Calculated properties

Within HSE06+D3, NaNdTi2O6 [Pmn2_1, no. 31] is found to have an enthalpy of formation of -3.21 eV/atom.

Within r2SCAN, TaNi [Cmcm, no. 63] is found to have an enthalpy of formation of -0.18 eV/atom.

Within r2SCAN, Ca4Ni3C5 [C2/m, no. 12] is found to have an enthalpy of formation of -0.26 eV/atom.

Li2BrCl [P3m1] was studied in r2SCAN, where its enthalpy of formation equals -1.90 eV/atom.